Task: estimate the Stillinger-Weber (force field) result for Hg3SSeTe [Imm2, orthorhombic].
Answer: cell volume per atom 28.8 A^3/atom

Task: estimate the PBEsol result for NbMoCuAl3 [R3m].
Answer: bulk modulus 171 GPa

Task: estimate the PBEsol result for LuAlTa<sub>2</sub>O<sub>8</sub> [Imm2, orthorhombic].
Answer: ΔH<sub>f</sub> -3.08 eV/atom

Task: estimate the OFR2 result for Sn<sub>2</sub>Bi<sub>2</sub>Te<sub>5</sub> [Cm, monoclinic] (remark: doubtful: it includes the strain energy of another functional's geometry).
Answer: ΔH<sub>f</sub> -0.21 eV/atom

Q: What does r2SCAN give for ordered AlP<sub>0.4</sub>As<sub>0.6</sub> [Cm, monoclinic]?
A: The cell volume per atom is 21.9 A^3/atom.

Task: estimate the PET-MAD-S 1.6 (machine-learned potential) result for MgCd<sub>3</sub>SeTe<sub>3</sub> [P3m1, trigonal].
Answer: bulk modulus 39 GPa

Task: estimate the PBEsol result for TaZrN [P4/nmm, tetragonal].
Answer: bulk modulus 207 GPa

Task: estimate the HSE03 result for BaPt<sub>2</sub>Au<sub>4</sub> [I4/mmm, tetragonal] (remark: without LO-TO splitting).
Answer: highest phonon wavenumber at q = 0 (without LO–TO splitting) 153 1/cm